Task: estimate the DFT-r2SCAN result for a (010) slab of CaAgSb in Pnma, orthorhombic (6.8 Å thick layer).
Answer: EA 3.60 eV

Q: What does DFT (LDA) give for a (11-20) slab of MgBiO3 in R-3, rhombohedral (8.4 Å thick layer)?
A: The EA is 5.17 eV.

Task: estimate the DFT-r2SCAN result for the (11-20) surface of Cs2SnHgBr6 in R-3 (12.0 Å film).
Answer: EA 4.55 eV

Task: estimate the optPBE-vdW result for a (100) slab of CsCuS in Cmcm, orthorhombic (10.5 Å thick layer).
Answer: EA 1.84 eV

Task: estimate the DFT (LDA) result for a sheet of GeSb2Se4 in R3m (1 layer) (remark: doubtful).
Answer: EA 5.67 eV

Task: estimate the r²SCAN+D3(BJ) result for a freestanding sheet of AgInP2Se6 in P-31c, trigonal (4-layer stack).
Answer: EA 4.57 eV

Q: What does DFT-HSE06 give for a (101) slab of CaY2As2 in P4/mbm, tetragonal (10.5 Å thick layer)?
A: The EA is 3.03 eV.

Task: estimate the DFT-PBEsol result for a (110) slab of ordered BaSe0.5Te0.5 in P4/mmm, tetragonal (16.9 Å thick layer).
Answer: EA 2.77 eV

Q: What does DFT-r2SCAN give for a (100) slab of InAl2As3 in Pmn21, orthorhombic (12.3 Å thick layer)?
A: The EA is 3.99 eV.

Task: estimate the DFT-HSE06 result for a (11-20) slab of CuGePSe in R3m, rhombohedral (17.3 Å thick layer) (remark: doubtful).
Answer: EA 4.71 eV

Q: What does DFT-PBEsol give for a (100) slab of LiBaBi in P4/nmm, tetragonal (10.0 Å thick layer)?
A: The EA is 2.56 eV.

Task: estimate the PBEsol+D3 result for the (001) surface of Ca2LaSbO6 in P21/c (4.1 Å film).
Answer: EA 1.56 eV

Task: estimate the DFT-r2SCAN result for a (10-10) slab of Rb2PuCl6 in P-3m1, trigonal (18.8 Å thick layer).
Answer: EA 4.91 eV

Task: estimate the optPBE-vdW result for a (100) slab of Li2PbGeSe4 in I-42m, tetragonal (3.4 Å thick layer).
Answer: EA 4.05 eV

Q: What does DFT-HSE06 give for a (11-20) slab of InAsF6 in R-3, rhombohedral (7.6 Å thick layer)?
A: The EA is 3.29 eV.

Q: What does DFT-HSE06 give for a (010) slab of RbTlCdSe2 in C2/m, monoclinic (6.6 Å thick layer)?
A: The EA is 2.15 eV.

Q: What does DFT-HSE06 give for a (100) slab of Al2BAs3 in I-4m2, tetragonal (7.5 Å thick layer)?
A: The EA is 4.42 eV.

Task: estimate the DFT-HSE06 result for a (0001) slab of YBiO3 in R-3, rhombohedral (9.8 Å thick layer).
Answer: EA 3.04 eV

Task: estimate the WC result for a (100) slab of Rb2BaSn2Se4 in C2/m, monoclinic (8.1 Å thick layer).
Answer: EA 3.29 eV

Task: estimate the DFT-r2SCAN result for N substituting for P in a sheet of CrPO5 (1 in 4).
Answer: EA 5.72 eV

Task: estimate the rMGGAC result for a freestanding sheet of ordered Hf0.75Zr0.25S2 in R-3m, rhombohedral (2-layer stack).
Answer: EA 5.22 eV

Q: What does DFT-HSE06 give for a (010) slab of Bi3InS6 in P21/m, monoclinic (8.0 Å thick layer)?
A: The EA is 3.99 eV.

Task: estimate the optPBE-vdW result for a freestanding sheet of ordered W0.2Mo0.8Se2 in Cm, monoclinic (1-layer slab).
Answer: EA 4.05 eV

Q: What does HSE12 give for a (010) slab of Eu2CN2Cl2 in C2/m, monoclinic (10.3 Å thick layer)?
A: The EA is 1.21 eV.

Q: What does WC give for a (010) slab of barium calcium tungstate in C2/m, monoclinic (5.9 Å thick layer)?
A: The EA is 1.39 eV.

Task: estimate the DFT (LDA) result for a freestanding sheet of ScSbSe2Te in Cm, monoclinic (2-layer stack) (remark: doubtful).
Answer: EA 4.17 eV

Task: estimate the DFT-HSE06 result for a (001) slab of perovskite YRuO3 (5.1 Å thick layer).
Answer: EA 3.82 eV

Task: estimate the SOGGA result for a (100) slab of beta-RbCrCl3 (18.0 Å thick layer) (remark: not the ground state).
Answer: EA 3.14 eV

Q: What does MS-PBEl give for a (001) slab of UCrO4 in P21/c, monoclinic (10.7 Å thick layer)?
A: The EA is 2.91 eV.

Q: What does DFT-HSE06 give for a (100) slab of Al4PAs2Sb in I-42m, tetragonal (8.6 Å thick layer)?
A: The EA is 4.62 eV.

Task: estimate the vdW-DF3-opt2 result for the (100) surface of BaSnNb2O8 in C2/m (9.0 Å film).
Answer: EA 4.72 eV

Task: estimate the DFT-PBEsol result for a (010) slab of La2YIn3Te6 in C2/m, monoclinic (13.3 Å thick layer).
Answer: EA 3.15 eV